Relaxed structures from a DFT study of these cases:
- an O vacancy with added H near the interface of GeO2 on Ge(001)
- an O vacancy near the interface of GeO2 on Ge(001)

They can include metastable forms and reference structures, such as a clean host or a free molecule. Learned potentials proposed many of the starting structures, and made any amorphous part.

A periodic cell (Ge124H7O62, net moment 1 μB), relaxed in r2SCAN:
193
Lattice="11.3532 0 0 0 11.3532 0 0.4811 -0.3806 28.5721" pbc="T T T"
O 4.965 4.834 0.107
H 4.323 9.274 0.074
O 5.899 0.368 0.518
O 3.13 2.811 0.831
O 8.552 8.253 0.781
H 11.107 5.414 1.004
Ge 7.209 1.31 1.277
Ge 2.036 7.419 1.307
Ge 9.751 9.474 1.313
Ge 1.935 1.646 1.47
Ge 4.258 4.015 1.511
Ge 10.142 4.354 1.533
Ge 3.839 9.173 1.502
Ge 7.396 7.124 1.58
Ge 0.173 8.374 2.651
Ge 3.013 11.17 2.728
Ge 8.599 11.181 2.667
Ge 5.888 2.737 2.793
Ge 0.144 2.754 2.772
Ge 2.932 5.616 2.767
Ge 5.711 8.347 2.855
Ge 8.672 5.601 2.985
Ge 10.048 1.258 4.109
Ge 4.458 1.242 4.165
Ge 1.521 4.193 4.21
Ge 10.161 7.032 4.248
Ge 7.163 9.849 4.176
Ge 1.487 9.857 4.159
Ge 7.222 4.141 4.284
Ge 4.38 6.899 4.287
Ge 2.989 2.712 5.546
Ge 8.669 2.684 5.603
Ge 2.931 8.407 5.59
Ge 8.645 8.445 5.58
Ge 11.436 11.239 5.604
Ge 5.788 5.515 5.707
Ge 0.15 5.579 5.685
Ge 5.821 11.241 5.667
Ge 1.536 1.317 6.985
Ge 10.059 4.13 7.041
Ge 7.238 7.002 7.017
Ge 4.365 9.811 7.03
Ge 7.247 1.304 7.067
Ge 4.363 4.09 7.077
Ge 1.562 6.996 7.081
Ge 10.032 9.835 7.059
Ge 2.941 -0.106 8.42
Ge 11.49 2.721 8.448
Ge 8.631 5.568 8.435
Ge 5.801 8.395 8.447
Ge 8.637 -0.108 8.504
Ge 5.808 2.7 8.484
Ge 2.969 5.552 8.488
Ge 11.462 8.402 8.469
Ge 4.352 1.288 9.873
Ge 10.077 1.317 9.899
Ge 1.534 4.129 9.898
Ge 7.216 4.168 9.87
Ge 4.402 6.976 9.896
Ge 10.037 6.971 9.885
Ge 1.549 9.825 9.863
Ge 7.198 9.813 9.898
Ge 5.73 -0.146 11.295
Ge 11.499 -0.127 11.294
Ge 2.963 2.715 11.319
Ge 8.652 2.777 11.28
Ge 5.797 5.548 11.325
Ge 11.465 5.557 11.3
Ge 2.975 8.416 11.293
Ge 8.618 8.388 11.314
Ge 7.143 1.364 12.594
Ge 1.573 1.253 12.741
Ge 1.547 6.992 12.689
Ge 10.081 9.808 12.702
Ge 4.35 4.158 12.763
Ge 10.066 4.161 12.759
Ge 7.19 6.975 12.751
Ge 4.346 9.809 12.802
Ge 8.574 -0.05 13.921
Ge 5.755 2.693 14.135
Ge 11.519 2.685 14.113
Ge 2.925 5.602 14.173
Ge 8.649 5.614 14.168
Ge 5.748 8.357 14.211
Ge 11.533 8.388 14.152
Ge 2.929 -0.145 14.281
Ge 10.011 1.241 15.394
Ge 7.275 9.862 15.382
Ge 7.184 4.155 15.483
Ge 1.548 4.115 15.562
Ge 10.122 7 15.601
Ge 4.421 1.248 15.661
Ge 4.27 7.009 15.731
Ge 1.516 9.756 15.76
Ge 8.839 2.896 16.738
Ge 9.112 8.957 16.691
Ge 10.875 10.797 16.769
Ge 5.95 -0.193 16.912
Ge 11.256 5.282 16.931
Ge 3.245 2.997 16.973
Ge 5.681 5.401 16.975
O 9.902 4.195 17.261
O 4.549 4.104 17.417
Ge 2.916 8.403 17.374
H 6.825 0.685 17.807
O 10.991 0.319 18.333
O 8.321 2.267 18.323
H 0.423 5.603 18.316
O 8.303 8.699 18.273
Ge 4.607 9.882 18.487
O 2.532 2.676 18.567
O 1.994 7.391 18.602
O 3.818 -0.052 19.234
H 5.838 6.839 19.357
O 10.55 7.554 19.532
O 1.115 9.707 19.64
Ge 8.454 3.116 19.835
O 7.113 4.286 19.828
Ge 0.885 7.988 19.843
Ge 9.127 8.576 19.81
O 5.493 9.285 19.904
Ge 11.206 10.899 19.876
O 10.056 3.773 20.032
Ge 2.899 3.19 20.196
O 4.21 4.378 20.289
O 9.726 10.114 20.406
Ge 6.177 7.76 20.545
O 1.485 4.003 20.813
Ge 4.092 0.329 20.911
O 7.907 7.962 20.88
O 0.452 0.72 20.991
Ge 5.804 4.479 20.993
O 8.214 1.958 21.123
O 3.229 1.81 21.211
O 5.794 0.588 21.268
Ge 11.186 3.873 21.364
O 1.24 7.569 21.504
O 6.037 6.091 21.679
O 3.53 10.35 21.896
Ge 6.764 1.79 22.076
O 10.849 5.393 22.115
O 5.987 3.342 22.286
O 5.605 8.291 22.329
O 10.84 2.694 22.597
Ge 11.434 1.057 22.669
Ge 11.734 6.719 22.795
Ge 4.453 9.479 23.088
O 10.267 -0.094 23.218
Ge 6.089 6.796 23.465
O 10.377 7.541 23.574
O 1.483 0.981 23.708
O 7.221 1.355 23.683
O 7.738 6.152 23.707
O 3.537 2.94 23.782
O 4.54 5.985 23.904
O 1.633 6.283 23.941
O 3.265 8.58 23.974
H 3.908 3.754 24.148
O 5.185 10.698 24.085
Ge 3.168 6.919 24.528
Ge 6.713 -0.023 24.609
Ge 9.219 6.639 24.573
O 8.064 10.228 24.578
Ge 2.195 2.271 24.656
O 6.04 8.022 24.797
Ge 9.656 10.973 24.845
O 1.002 3.515 24.892
O 10.123 5.245 25.124
O 10.567 9.673 25.541
H 9.607 0.88 25.687
Ge 11.286 4.297 26.009
O 8.666 7.567 25.961
O 2.816 1.54 26.113
O 6.485 0.587 26.232
O 3.098 6.798 26.273
Ge 6.963 7.873 26.268
O 1.726 10.16 26.513
O 10.402 3.008 26.817
Ge 11.553 9.413 26.93
O 0.454 7.697 27.037
Ge 2.644 0.148 27.126
O 6.291 6.474 27.074
O 0.954 5.07 27.215
O 6.706 9.289 27.257
Ge 1.783 6.615 27.452
O 4.196 10.798 27.494
Ge 5.937 10.854 27.48
O 8.085 4.322 27.634
Ge 9.335 3.216 28.207
Ge 6.893 5.417 28.34
O 10.778 9.937 28.416
O 8.591 1.634 28.492
O 1.744 0.613 28.55

A periodic cell (Ge124H7O62, net moment 1 μB), relaxed in r2SCAN:
193
Lattice="11.3532 0 0 0 11.3532 0 0.4811 -0.3806 28.5721" pbc="T T T"
O 4.968 4.835 0.087
H 4.311 9.326 0.074
O 5.761 0.561 0.548
O 3.135 2.814 0.792
O 8.548 8.218 0.751
H 11.099 5.42 0.993
Ge 7.18 1.357 1.309
Ge 2.015 7.436 1.296
Ge 9.739 9.453 1.298
Ge 1.966 1.639 1.468
Ge 4.244 4.022 1.496
Ge 10.149 4.354 1.536
Ge 3.837 9.176 1.506
Ge 7.423 7.114 1.648
Ge 8.573 11.171 2.636
Ge 0.148 2.736 2.748
Ge 2.909 5.617 2.747
Ge 0.162 8.38 2.655
Ge 3.034 11.176 2.737
Ge 5.876 2.778 2.82
Ge 5.709 8.35 2.856
Ge 8.704 5.59 3.021
Ge 10.037 1.244 4.079
Ge 1.485 9.866 4.149
Ge 4.464 1.251 4.176
Ge 1.517 4.18 4.197
Ge 7.162 9.845 4.173
Ge 7.222 4.154 4.306
Ge 4.367 6.891 4.27
Ge 10.181 7.036 4.269
Ge 2.984 2.709 5.539
Ge 8.669 2.67 5.588
Ge 2.922 8.401 5.571
Ge 8.64 8.441 5.575
Ge 11.427 11.24 5.586
Ge 5.779 5.526 5.706
Ge 0.16 5.564 5.684
Ge 5.824 11.238 5.664
Ge 1.527 1.312 6.97
Ge 10.055 4.116 7.025
Ge 7.23 7.003 7.012
Ge 4.359 9.8 7.011
Ge 10.031 9.832 7.046
Ge 7.252 1.295 7.061
Ge 4.359 4.086 7.067
Ge 1.569 6.987 7.072
Ge 11.483 2.709 8.431
Ge 8.621 5.554 8.41
Ge 5.789 8.388 8.433
Ge 11.458 8.391 8.445
Ge 2.929 11.234 8.392
Ge 5.803 2.691 8.463
Ge 2.968 5.543 8.476
Ge 8.637 11.234 8.493
Ge 4.343 1.272 9.842
Ge 7.211 4.154 9.848
Ge 1.544 9.81 9.84
Ge 10.077 1.303 9.886
Ge 1.526 4.117 9.877
Ge 4.399 6.962 9.883
Ge 10.029 6.955 9.852
Ge 7.189 9.802 9.879
Ge 11.495 -0.148 11.272
Ge 2.954 2.691 11.287
Ge 8.646 2.762 11.255
Ge 5.789 5.522 11.303
Ge 11.448 5.542 11.266
Ge 2.967 8.402 11.267
Ge 8.607 8.365 11.282
Ge 5.72 11.196 11.267
Ge 7.134 1.347 12.564
Ge 1.525 6.974 12.646
Ge 1.572 1.232 12.715
Ge 4.339 4.125 12.733
Ge 10.055 4.146 12.734
Ge 7.187 6.949 12.722
Ge 10.067 9.783 12.669
Ge 4.34 9.793 12.769
Ge 8.56 -0.077 13.884
Ge 5.755 2.663 14.109
Ge 11.51 2.665 14.074
Ge 2.888 5.572 14.108
Ge 11.507 8.356 14.114
Ge 2.93 -0.172 14.248
Ge 8.634 5.587 14.151
Ge 5.74 8.335 14.163
Ge 9.996 1.223 15.346
Ge 7.277 9.824 15.348
Ge 1.532 4.09 15.524
Ge 7.168 4.124 15.467
Ge 4.427 1.201 15.636
Ge 4.231 6.973 15.634
Ge 10.116 6.967 15.584
Ge 1.496 9.729 15.702
Ge 8.83 2.858 16.717
Ge 9.116 8.935 16.664
Ge 10.874 10.785 16.719
Ge 5.592 5.364 16.826
Ge 3.243 2.963 16.903
Ge 11.246 5.245 16.91
Ge 5.964 11.106 16.895
O 9.889 4.157 17.252
Ge 2.871 8.34 17.283
O 4.508 4.082 17.425
H 6.814 0.609 17.834
H 6.179 6.02 18.085
O 11.047 0.321 18.278
O 8.383 2.175 18.312
H 0.412 5.567 18.297
O 8.307 8.691 18.269
Ge 4.598 9.74 18.393
O 2.518 2.554 18.488
O 1.991 7.358 18.573
O 3.939 -0.194 19.256
O 10.58 7.554 19.533
O 1.154 9.709 19.627
O 7.106 4.246 19.662
O 5.345 8.707 19.705
Ge 8.452 3.091 19.784
Ge 0.922 7.988 19.817
Ge 9.185 8.604 19.766
Ge 11.253 10.915 19.822
O 10.016 3.819 20.021
Ge 2.85 3.134 20.093
O 4.126 4.346 20.145
O 9.761 10.146 20.356
O 1.455 3.959 20.732
Ge 5.746 4.526 20.736
Ge 6.277 7.841 20.836
Ge 4.12 0.323 20.895
O 0.481 0.74 20.944
O 8.004 7.998 20.914
O 3.224 1.784 21.148
O 8.185 2.01 21.136
O 5.803 0.614 21.313
Ge 11.171 3.882 21.325
O 5.858 6.202 21.26
O 1.264 7.598 21.493
O 3.608 10.299 21.863
Ge 6.71 1.918 22.06
O 5.947 3.492 22.127
O 10.878 5.405 22.096
O 5.763 8.394 22.547
Ge 11.457 1.074 22.62
O 10.836 2.7 22.558
Ge 0.423 6.722 22.767
O 10.292 -0.075 23.175
Ge 4.448 9.58 23.19
O 10.448 7.556 23.598
O 1.512 0.996 23.652
O 7.077 1.57 23.715
O 7.743 6.344 23.717
O 3.524 2.956 23.774
Ge 6.153 7.048 23.842
O 1.711 6.26 23.869
O 4.666 6.122 23.951
O 3.301 8.615 24.039
O 5.151 10.834 24.136
H 4.051 3.59 24.274
O 8.036 10.393 24.497
Ge 6.691 0.142 24.629
Ge 9.287 6.706 24.625
Ge 3.177 6.934 24.55
Ge 2.187 2.269 24.652
Ge 9.655 -0.281 24.804
O 0.962 3.488 24.871
O 10.079 5.229 25.096
O 6.088 8.242 25.112
O 10.494 9.752 25.54
H 9.633 1.004 25.608
Ge 11.252 4.277 25.995
O 8.754 7.629 26.018
O 2.81 1.551 26.112
O 6.518 0.677 26.275
O 3.109 6.728 26.27
O 1.7 10.201 26.428
Ge 7.113 8.003 26.526
O 10.362 2.997 26.799
O 0.48 7.705 26.82
Ge 11.547 9.422 26.871
Ge 2.673 0.125 27.097
O 0.904 5.079 27.181
O 6.39 6.578 27.208
O 4.239 10.722 27.311
Ge 1.745 6.623 27.431
O 6.938 9.461 27.453
Ge 5.958 10.938 27.521
O 8.087 4.342 27.633
Ge 9.325 3.222 28.219
Ge 6.921 5.406 28.428
O 10.821 9.876 28.395
O 8.571 1.646 28.506
O 1.815 0.539 28.552

A periodic cell (Ge124H7O62, charge -1), relaxed in r2SCAN:
193
Lattice="11.3532 0 0 0 11.3532 0 0.4811 -0.3806 28.5721" pbc="T T T"
O 4.976 4.855 0.089
H 4.333 9.283 0.059
O 5.941 0.358 0.497
O 3.141 2.831 0.812
O 8.561 8.272 0.767
H 11.115 5.435 0.991
Ge 7.231 1.321 1.265
Ge 2.051 7.435 1.3
Ge 9.762 9.489 1.302
Ge 1.946 1.667 1.456
Ge 4.272 4.033 1.494
Ge 10.154 4.374 1.527
Ge 3.851 9.191 1.489
Ge 7.405 7.142 1.563
Ge 0.185 8.39 2.639
Ge 3.023 11.188 2.713
Ge 8.616 11.197 2.66
Ge 0.158 2.774 2.762
Ge 5.901 2.751 2.773
Ge 2.947 5.632 2.757
Ge 5.722 8.366 2.842
Ge 8.679 5.62 2.972
Ge 10.062 1.277 4.099
Ge 1.498 9.875 4.146
Ge 4.469 1.261 4.151
Ge 1.535 4.212 4.201
Ge 10.17 7.051 4.237
Ge 7.175 9.866 4.164
Ge 7.232 4.156 4.269
Ge 4.392 6.917 4.275
Ge 3.001 2.731 5.537
Ge 8.68 2.703 5.591
Ge 2.942 8.426 5.579
Ge 8.655 8.464 5.571
Ge 0.096 11.258 5.593
Ge 5.8 5.533 5.692
Ge 0.16 5.598 5.674
Ge 5.832 11.261 5.654
Ge 1.548 1.336 6.974
Ge 10.069 4.149 7.029
Ge 7.246 7.02 7.005
Ge 4.375 9.83 7.019
Ge 10.043 9.856 7.048
Ge 7.257 1.323 7.056
Ge 4.377 4.111 7.065
Ge 1.572 7.016 7.07
Ge 2.953 -0.085 8.409
Ge 0.148 2.741 8.437
Ge 8.64 5.588 8.423
Ge 5.812 8.416 8.437
Ge 8.647 -0.089 8.493
Ge 5.819 2.721 8.475
Ge 2.979 5.572 8.476
Ge 11.47 8.422 8.46
Ge 4.361 1.31 9.863
Ge 10.085 1.339 9.888
Ge 1.546 4.15 9.888
Ge 7.228 4.19 9.863
Ge 4.412 6.998 9.886
Ge 10.042 6.99 9.873
Ge 1.561 9.846 9.852
Ge 7.207 9.834 9.89
Ge 5.74 -0.12 11.287
Ge 11.51 -0.104 11.281
Ge 2.978 2.74 11.311
Ge 8.663 2.797 11.275
Ge 5.804 5.569 11.316
Ge 11.472 5.578 11.285
Ge 2.985 8.439 11.285
Ge 8.621 8.403 11.305
Ge 7.144 1.395 12.593
Ge 1.583 1.278 12.728
Ge 1.556 7.007 12.673
Ge 7.194 6.996 12.748
Ge 10.089 9.827 12.684
Ge 4.361 4.181 12.759
Ge 10.079 4.186 12.753
Ge 4.362 9.828 12.794
Ge 8.581 -0.031 13.9
Ge 11.533 2.708 14.11
Ge 5.796 2.755 14.145
Ge 11.543 8.409 14.132
Ge 2.951 5.647 14.161
Ge 8.633 5.607 14.162
Ge 5.727 8.352 14.216
Ge 2.941 -0.12 14.262
Ge 7.273 9.877 15.349
Ge 9.995 1.28 15.377
Ge 1.577 4.147 15.544
Ge 7.106 4.281 15.549
Ge 4.424 1.295 15.629
Ge 10.117 7.018 15.562
Ge 1.532 9.775 15.741
Ge 4.364 6.909 15.761
Ge 8.801 2.958 16.69
Ge 9.117 8.979 16.658
Ge 10.88 10.825 16.733
Ge 5.95 -0.156 16.865
Ge 11.261 5.306 16.893
Ge 3.279 3.042 16.977
O 9.94 4.186 17.242
Ge 5.76 5.476 17.313
Ge 2.95 8.378 17.307
O 4.595 4.081 17.463
H 6.827 0.711 17.769
O 8.316 8.709 18.247
O 11.016 0.335 18.307
O 8.344 2.28 18.287
H 0.419 5.649 18.277
Ge 4.601 9.912 18.425
O 2.527 2.707 18.565
O 2.007 7.419 18.579
O 3.807 -0.033 19.202
H 5.744 6.858 19.436
O 10.56 7.58 19.536
O 1.131 9.731 19.662
Ge 8.488 3.091 19.812
Ge 0.902 8.008 19.82
Ge 9.133 8.604 19.785
O 5.545 9.38 19.842
O 7.15 4.256 19.868
Ge 11.216 10.92 19.85
O 10.091 3.75 20.023
Ge 2.929 3.193 20.191
O 4.24 4.377 20.334
O 9.728 10.146 20.375
Ge 6.166 7.853 20.525
Ge 4.116 0.321 20.875
O 1.52 3.992 20.851
O 7.903 8.013 20.861
O 0.446 0.749 20.971
Ge 5.842 4.456 21.029
O 8.254 1.909 21.086
O 3.266 1.805 21.198
O 5.819 0.551 21.258
Ge 11.208 3.869 21.359
O 1.261 7.563 21.481
O 6.1 6.046 21.725
O 3.544 10.35 21.872
Ge 6.808 1.748 22.045
O 10.863 5.389 22.109
O 6.022 3.285 22.297
O 5.591 8.279 22.295
O 10.848 2.702 22.606
Ge 11.436 1.063 22.651
Ge 0.403 6.72 22.77
Ge 4.462 9.477 23.063
O 10.275 -0.097 23.202
Ge 6.117 6.756 23.443
O 7.286 1.3 23.645
O 10.404 7.541 23.566
O 1.484 0.978 23.694
O 7.772 6.129 23.741
O 3.558 2.935 23.775
O 4.554 5.977 23.916
O 1.651 6.285 23.926
O 3.28 8.582 23.964
H 3.895 3.773 24.117
O 5.207 10.68 24.074
Ge 3.183 6.921 24.516
Ge 6.741 -0.049 24.588
Ge 2.209 2.265 24.635
Ge 9.253 6.642 24.573
O 8.093 10.198 24.592
O 6.077 8.015 24.749
Ge 9.679 10.966 24.831
O 1.031 3.518 24.89
O 10.16 5.258 25.142
O 10.625 9.683 25.515
H 9.624 0.87 25.677
Ge 11.32 4.299 26.011
O 8.699 7.585 25.956
O 2.828 1.522 26.087
O 6.506 0.582 26.204
Ge 6.987 7.875 26.23
O 3.108 6.819 26.264
O 1.769 10.128 26.544
O 10.43 3.013 26.817
Ge 11.573 9.408 26.926
O 6.316 6.474 27.037
O 0.457 7.69 27.045
Ge 2.66 0.149 27.123
O 0.994 5.067 27.215
O 6.698 9.281 27.225
Ge 1.804 6.623 27.45
O 4.22 10.832 27.509
Ge 5.96 10.858 27.46
O 8.099 4.327 27.624
Ge 9.354 3.228 28.201
Ge 6.909 5.432 28.319
O 10.781 9.947 28.396
O 1.751 0.637 28.534
O 8.613 1.645 28.48

A periodic cell (Ge124H7O62, net moment 1 μB), relaxed in r2SCAN:
193
Lattice="11.3532 0 0 0 11.3532 0 0.4811 -0.3806 28.5721" pbc="T T T"
O 4.965 4.84 0.093
H 4.322 9.278 0.058
O 5.903 0.375 0.513
O 3.13 2.82 0.815
O 8.551 8.259 0.767
H 11.105 5.426 0.993
Ge 7.213 1.318 1.269
Ge 2.037 7.425 1.295
Ge 9.75 9.48 1.296
Ge 1.934 1.655 1.452
Ge 4.258 4.022 1.496
Ge 10.142 4.364 1.521
Ge 3.839 9.18 1.486
Ge 7.397 7.131 1.569
Ge 0.173 8.383 2.634
Ge 3.013 11.178 2.709
Ge 8.602 11.188 2.654
Ge 5.889 2.748 2.779
Ge 0.145 2.763 2.755
Ge 2.933 5.624 2.754
Ge 5.711 8.356 2.839
Ge 8.673 5.61 2.973
Ge 4.457 1.253 4.147
Ge 10.048 1.268 4.092
Ge 1.485 9.868 4.141
Ge 1.521 4.203 4.194
Ge 10.161 7.044 4.233
Ge 7.163 9.858 4.159
Ge 7.22 4.152 4.27
Ge 4.38 6.909 4.271
Ge 2.988 2.723 5.529
Ge 8.668 2.695 5.585
Ge 2.929 8.418 5.572
Ge 8.644 8.456 5.563
Ge 5.82 11.253 5.648
Ge 11.436 11.25 5.587
Ge 5.787 5.528 5.692
Ge 0.149 5.59 5.668
Ge 1.535 1.329 6.966
Ge 7.245 1.315 7.048
Ge 10.056 4.142 7.021
Ge 7.236 7.016 6.999
Ge 4.363 9.824 7.01
Ge 10.03 9.848 7.041
Ge 4.361 4.103 7.06
Ge 1.561 7.008 7.062
Ge 2.939 -0.093 8.399
Ge 11.487 2.734 8.426
Ge 8.629 5.582 8.416
Ge 5.799 8.411 8.427
Ge 11.46 8.416 8.449
Ge 8.635 -0.094 8.485
Ge 5.807 2.713 8.464
Ge 2.965 5.565 8.47
Ge 7.214 4.182 9.849
Ge 1.546 9.84 9.843
Ge 4.348 1.302 9.851
Ge 10.075 1.332 9.878
Ge 1.528 4.143 9.878
Ge 4.399 6.994 9.874
Ge 10.033 6.985 9.863
Ge 7.194 9.829 9.879
Ge 5.728 -0.127 11.274
Ge 11.497 -0.111 11.272
Ge 2.958 2.728 11.295
Ge 8.651 2.792 11.259
Ge 5.793 5.564 11.299
Ge 11.457 5.571 11.278
Ge 2.973 8.434 11.271
Ge 8.616 8.404 11.292
Ge 7.142 1.381 12.572
Ge 1.568 1.27 12.72
Ge 4.342 4.176 12.73
Ge 10.061 4.177 12.743
Ge 1.539 7.007 12.658
Ge 7.187 6.99 12.725
Ge 10.076 9.825 12.679
Ge 4.342 9.832 12.779
Ge 8.57 -0.035 13.901
Ge 5.757 2.718 14.1
Ge 11.518 2.702 14.096
Ge 2.906 5.615 14.135
Ge 11.527 8.403 14.123
Ge 8.64 5.63 14.151
Ge 5.746 8.378 14.177
Ge 2.927 -0.122 14.262
Ge 10.003 1.263 15.373
Ge 7.274 9.875 15.363
Ge 1.545 4.13 15.549
Ge 7.171 4.17 15.463
Ge 4.42 1.286 15.63
Ge 10.12 7.019 15.578
Ge 4.251 7.021 15.666
Ge 1.508 9.771 15.73
Ge 8.828 2.913 16.726
Ge 9.113 8.974 16.676
Ge 10.873 10.817 16.747
Ge 5.939 -0.165 16.871
Ge 11.248 5.3 16.914
Ge 5.625 5.413 16.86
Ge 3.258 3.032 16.962
O 9.881 4.224 17.238
Ge 2.903 8.402 17.332
O 4.516 4.164 17.468
H 6.81 0.691 17.79
H 6.245 6.056 18.112
O 11.024 0.334 18.31
O 8.336 2.258 18.306
H 0.414 5.611 18.301
O 8.316 8.691 18.256
Ge 4.593 9.886 18.414
O 2.553 2.658 18.549
O 1.998 7.397 18.574
O 3.82 -0.071 19.216
O 10.566 7.564 19.511
O 1.133 9.713 19.63
Ge 8.468 3.091 19.828
O 7.124 4.249 19.836
Ge 0.899 7.994 19.826
Ge 9.141 8.583 19.795
O 5.553 9.264 19.774
Ge 11.224 10.907 19.853
O 10.069 3.752 20.018
Ge 2.911 3.164 20.183
O 4.216 4.352 20.301
O 9.737 10.13 20.368
Ge 6.185 7.767 20.56
O 1.495 3.973 20.801
Ge 4.107 0.302 20.891
O 7.938 7.978 20.887
O 0.456 0.727 20.976
Ge 5.812 4.44 20.997
O 8.235 1.915 21.101
O 5.814 0.542 21.248
O 3.243 1.78 21.195
Ge 11.196 3.861 21.352
O 1.251 7.566 21.487
O 6.053 6.044 21.691
O 3.563 10.309 21.868
Ge 6.786 1.745 22.055
O 10.864 5.387 22.092
O 5.996 3.286 22.277
O 5.639 8.298 22.345
O 10.84 2.69 22.591
Ge 11.429 1.051 22.655
Ge 0.391 6.714 22.776
Ge 4.469 9.469 23.096
O 10.26 -0.103 23.199
Ge 6.101 6.788 23.47
O 10.388 7.534 23.559
O 1.475 0.97 23.697
O 7.253 1.317 23.661
O 7.75 6.148 23.711
O 3.529 2.935 23.757
O 4.547 5.981 23.905
O 1.641 6.277 23.926
O 3.272 8.575 23.973
H 3.902 3.745 24.128
O 5.186 10.7 24.088
Ge 3.172 6.913 24.522
Ge 6.725 -0.038 24.606
Ge 2.194 2.261 24.638
Ge 9.233 6.641 24.568
O 8.072 10.205 24.584
O 6.046 8.016 24.802
Ge 9.663 10.962 24.83
O 1.008 3.509 24.884
O 10.135 5.245 25.117
O 10.595 9.671 25.515
H 9.613 0.869 25.672
Ge 11.293 4.292 26.001
O 8.682 7.571 25.957
O 2.825 1.527 26.089
O 6.499 0.586 26.224
O 3.099 6.792 26.267
Ge 6.979 7.878 26.266
O 1.745 10.14 26.519
O 10.405 3.005 26.808
Ge 11.561 9.407 26.918
O 11.805 7.689 27.031
Ge 2.652 0.144 27.114
O 6.302 6.48 27.07
O 0.961 5.063 27.209
O 6.718 9.293 27.256
Ge 1.785 6.611 27.445
O 4.207 10.806 27.489
Ge 5.948 10.858 27.474
O 8.087 4.322 27.623
Ge 9.338 3.219 28.196
Ge 6.898 5.419 28.332
O 10.774 9.939 28.394
O 1.745 0.622 28.531
O 8.596 1.637 28.483
